Calculations on the gas-phase ion-pair formation e⁻ + Cr(CO)4(SMe2) → Cr(CO)3(SMe2)⁻ + CO⁺ + e⁻ with B2GP-PLYP-D3(BJ)//ωB97X-D3(BJ) (remark: not checked against measurements; the double hybrid and the other functionals disagree; spin-contaminated) yield a thermochemical threshold energy at 0 K of 15.78 eV.
Calculations on the etch step (*Si)2(*SiCl)GeCl + HCl(g) → (*Si)(*SiCl)GeCl2 + *SiH (HCl breaking the Ge-Si back bond) on Cl-terminated Si0.5Ge0.5(100)-(2×1) with one Cl per dimer atom (attack on the 2.41 Å bond of the Ge with pre-reaction bonds to Cl (2.16 Å) and Si (2.40, 2.41, 2.46 Å), in a cell of 1.22 nm²) with rev-vdW-DF2//r2SCAN+rVV10 (remark: not checked against measurements; one random arrangement of the alloy) yield an adsorption energy before reaction (negative if bound) of -0.15 eV and a reaction energy (from the separated reactants to the product) of 0.24 eV.
With TASK on r2SCAN+rVV10 geometries, we obtain for a zero-bias MIM junction of FE ZrO2(001) (Pca2_1) with Pt(111) on both sides (t_FE = 8 cation layers, Pt (fcc) strained to the FE, abrupt interfaces, single domain, P referenced to Fm-3m fluorite) (remark: the same calculation in HSE06 missed its lab check; the electrode is strained by up to 5.3%; an electrode reconstructed) a hole barrier (interface that the polarization points toward) of 1.74 eV.
Calculations on the splitting of Si(CH3)(OH)2-NHSiH3 (model cluster for SiCN) at its Si–N bond by the HF2⁻ anion together with the NH4⁺ cation in aqueous medium (microsolvated by 3 additional H2O, c(preassociated etchant) = 1 mol/L, competing associative path, not the lowest path found) with ωB97M-V/C-PCM//B3LYP-D4 (remark: this method missed its lab check; ωB97M-V's Si-N barriers are far below those from measured etch rates) yield a Gibbs energy barrier at 25 °C (largest rise from the reactants or any minimum reached first) of 73.6 kJ/mol.
With r2SCAN+rVV10, we obtain for substitutional Cu on the Hf site (Cu_Hf) in 1T-hafnium(IV) sulfide (remark: this charge state isn't settled) a distance from the Cu atom to its nearest neighbour, S (charge -1) of 2.46 Å and a displacement of the Cu atom from the lattice site (charge -1) of 0.00 Å.
Calculations on the ligand transfer F* + Hhfac → hfac* + HF, which hands hfac to a top Zr atom (originally bonded to 6 F) on a-ZrF4 (1.39 nm^2 surface supercell) with HSE06-D3(BJ)//r2SCAN+rVV10 (remark: not checked against measurements; one site of one small amorphous model; other bonds change too) yield a reaction energy (from the separated reactants to the separated products) of 0.06 eV and a desorption energy of the gaseous product of 0.50 eV.
With r2SCAN+rVV10//rev-vdW-DF2, we obtain for surface decomposition of CH3CH* to CH3C* + H* on the Al termination of NiAl(100) (remark: the same calculation in rev-vdW-DF2 missed its lab check) an activation barrier from the adsorbed reactant of 1.47 eV.
Calculations on a self-supporting film (orientation (0001), thickness 0.23 nm) of titanium (Ti) (P63/mmc) (1 monolayer, 300 K, transport along [11-20]) with r2SCAN (remark: not checked against measurements; magnetic here, unlike the bulk, perhaps spuriously) yield a ballistic conductance per width (Fermi level shifted by -0.2 eV) of 5.15 G₀/nm, a ballistic conductance per width (Fermi level shifted by -0.1 eV) of 5.15 G₀/nm, a ballistic conductance per width (Fermi level shifted by +0.1 eV) of 4.92 G₀/nm and a ballistic conductance per width (Fermi level shifted by +0.2 eV) of 4.74 G₀/nm.
With r2SCAN, we obtain for Sc on Ti's site in TiC (Fm-3m) (rich limits set by the pure elements or spontaneous vacancies, ignoring other compounds) (remark: not checked against measurements) a solution energy (Ti-rich, Sc from bulk Sc) of 0.02 eV and a solution energy (C-rich, Sc from bulk Sc) of -0.78 eV.
Calculations on the F–Ti complex (F_i–Ti_Si) in 4H-carborundum (4H polytype, charge 0, spin 1/2, on the quasi-cubic site of Si, about Cs symmetry, nucleus: C with 4 Si at 1.86 to 1.89 Å, 3.89 Å from the atom with the most spin, mean of 2 alike) with r2SCAN on HSE06 geometries (remark: this charge is never the stable one) yield a net spin on the atom (in its Voronoi cell) of 0.011 electrons.
With r2SCAN with half a core hole, we obtain for an O atom (neighbours Ga at 1.90 Å (which has 4 O), Zn at 1.97 Å (4 O), Zn at 2.02 Å (4 O), Zn at 2.09 Å (4 O); 1.88 Å from the defect) at an O vacancy (charge +2; the missing O was bonded to 1 Ga and 2 Zn; nearest metals Zn at 1.8 Å, Ga at 2.4 Å, Zn at 2.5 Å, Zn at 2.7 Å and Ga at 2.8 Å) in amorphous 1:3:6 indium-gallium-zinc oxide (remark: such values missed their lab check; a learned potential made the glass; includes a lasting rearrangement of the glass) a shift of the onset of the O K-edge absorption (relative to the same atom without the defect) of 0.27 eV and a shift of the centroid of the O K-edge absorption (relative to the same atom without the defect) of -0.30 eV.
Calculations on an N atom (bonded to 2 H and N, and to Zr of the surface) of intact adsorbed N2H4 on clean monoclinic ZrO2(-111) surface (0.75 nm⁻² coverage) with PBEsol ΔSCF on r2SCAN+rVV10 geometries (remark: not checked against measurements) yield a core-level N 1s binding-energy shift (relative to N bonded to 2 H and N in gaseous N2H4) of 0.80 eV.
Calculations on an O vacancy near the interface in Al2O3/SiO2/Si(001) (lower Si(001) face, interface 4 with a-SiO2, site 1.4 Å into the SiO2, bonded to 2 Si) with HSE06 (remark: one site in one model; one charge is only metastable; this method missed its lab check) yield a transition level above valence band of Si (0/-1) of 1.51 eV, a transition level below conduction band of Si (0/-1) of -0.39 eV, a transition level above valence band of amorphous Al2O3 (0/-1) of 4.68 eV, a transition level below conduction band of amorphous Al2O3 (0/-1) of 0.76 eV, a transition level above valence band of amorphous SiO2 (0/-1) of 5.17 eV and a transition level below conduction band of amorphous SiO2 (0/-1) of 2.30 eV.
Calculations on a single Fe adatom at a close-packed step on the Pt(100) surface with r2SCAN+rVV10 (remark: this method missed its lab check on barriers) yield a hopping barrier on the upper terrace of 1.279 eV, a hopping barrier along the step's foot of 0.815 eV, a barrier for descending the step by a hop, from its upper edge of 1.292 eV, a Ehrlich-Schwoebel barrier by a hop (descent saddle less terrace saddle) of 0.209 eV, a barrier for descending the step by exchange, from its upper edge of 0.736 eV and a Ehrlich-Schwoebel barrier by exchange (descent saddle less terrace saddle) of -0.347 eV.
Calculations on thermal ALD of Co films on the (0001) surface of Co with Co(EtCp)2 as precursor and HCOOH as coreactant (doses: 10 Pa for 2 s then 100 Pa for 10 s, with 5 s purges) with a mean-field microkinetic model on r2SCAN+rVV10//rev-vdW-DF2 (worse than guessing on published processes) (remark: this model missed its lab check; the model has no sink for the precursor's carbon, so any that stays limits growth; saturation is unsure, as dense layers rebuild the surface; self-limited growth, with solid C favoured) yield a net Co growth per cycle (300 °C) of 0.38 atoms/nm² and a net Co growth per cycle (400 °C) of 0.96 atoms/nm².
Calculations on Ga on Mg's site next to a vacancy of O in MgO (Fm-3m) (charge 0, spin 1/2, about C4v symmetry, nucleus: O with 5 Mg at 2.03 to 2.11 Å and 1 Ga at 2.23 Å, 2.23 Å from the atom with the most spin, mean of 4 alike) with PBEsol on HSE06 geometries yield an isotropic ¹⁷O hyperfine coupling a of -48.3 MHz, an axial ¹⁷O hyperfine coupling b (A∥ = a + 2b) of -6.17 MHz, a quadrupole coupling eQVzz/h of ¹⁷O of -0.51 MHz and a net spin on the atom (in its Voronoi cell) of 0.042 electrons.
Calculations on a single Sn adatom at a close-packed step of Ag(100) with PBEsol yield an energy at the step's foot relative to the terrace of -0.300 eV.
Calculations on the reaction Si-O + H2 → Si-H + H-O of one molecule with one Si-O bond in Hf2Si2O5N2 (amorphous) (one typical site, d(Si–O) = 1.66 Å, attacked Si bound to 2 O + 2 N, leaving O to 1 Si + 2 Hf, ∠(attacked–leaving–neighbor) = 92°, 97°) with r2SCAN+rVV10 (remark: barely checked against measurements; a learned potential made the glass; other bonds change too; probably about 0.2 eV too low, to judge by coupled cluster on molecules; the search is unsure in glasses with a metal; the highest of 2 saddles) yield a transition-state energy (relative to the free gas and the empty glass) of 3.04 eV and an activation barrier (from the molecule's lowest state beside the bond) of 2.14 eV.
With r2SCAN+rVV10 on rev-vdW-DF2 geometries, we obtain for an ordered monolayer of the phosphonic acid C18H39O3P (R-PO(OH)2 → RPO3H* + ½ H2, R = octadecyl) on bare Cu(110) surface (grafting density 4.46 molecules/nm², 2 per simulation cell) (remark: not checked against measurements) a work function of the uncoated surface of 4.55 eV.
Calculations on CF2 adsorbed on Si(111), with one F on each top Si atom (coverage 0.87 per nm², reacted: CF3 (with F from the surface, on Si)) with RPBE-D3//r2SCAN+rVV10 (remark: not checked against measurements; an idealized termination; other products may be lower) yield a reactive adsorption energy from the gas (negative if exothermic) of -1.03 eV.
With HSE06, we obtain for the F–W complex (F_i–W_In) in indium gallium zinc oxide (InGaZnO4) (P2/m) (cations ordered, In site, first shell of 6 O with mean distance 2.19 Å, m_tot = 0 μB at q = +2 and 1 μB at q = +1, metastable (not lowest-energy) state at q = +1) (remark: such values missed their lab check) a relaxation energy (charge +2, from the geometry of charge +1) of 1.04 eV, a Huang Rhys factor (charge +2, from the geometry of charge +1) of 29, an effective phonon energy (charge +2, along the +2/+1 configuration coordinate) of 31 meV, a relaxation energy (charge +1, from the geometry of charge +2) of 1.06 eV, a Huang Rhys factor (charge +1, from the geometry of charge +2) of 31 and an effective phonon energy (charge +1, along the +2/+1 configuration coordinate) of 29 meV.
Calculations on thermal atomic layer deposition of Mo2N from MoI4 followed by H2 and then NH3 on the Mo/N-terminated (001) surface of β-Mo2N (doses: 10 Pa for 2 s then 100 Pa for 10 s then 100 Pa for 10 s, with 5 s purges) with a mean-field microkinetic model on RPBE//rev-vdW-DF2 (worse than guessing on published processes) (remark: this model missed its lab check; the model lacks some of a nitride's states, so a lack of growth may be false; growth from the precursor alone may be false; saturation is unsure, as dense layers rebuild the surface; no growth of Mo2N; that may be false, as this functional puts deposition too far uphill) yield a net Mo growth per cycle (100 °C) of 0.00 atoms/nm², a net N growth per cycle (100 °C) of 0.00 atoms/nm², a net Mo growth per cycle (200 °C) of 0.00 atoms/nm² and a net N growth per cycle (200 °C) of 0.00 atoms/nm².
With r2SCAN+rVV10, we obtain for the removal of one surface atom as GeCl(g) on Cl-passivated Ge(111), one Cl per top Ge, with 1.6 nm⁻² O added by adsorption (1.25 nm^2 surface supercell) (remark: not checked against measurements; a rebuilt layer, which a real surface needn't reach; an upper bound) a removal energy (at the easiest site found, with any ligands taken from the surface) of 3.99 eV.
Calculations on the H–Zn complex (H_i–Zn_Al) in alpha-aluminium oxide (charge +1, spin 1/2, about C1 symmetry, nucleus: Al with 6 O at 1.84 to 1.95 Å, 1.93 Å from the atom with the most spin) with PBEsol on HSE06 geometries (remark: the isotropic part lacks core polarization) yield an isotropic ²⁷Al hyperfine coupling a of -11.8 MHz and an axial ²⁷Al hyperfine coupling b (A∥ = a + 2b) of 0.63 MHz.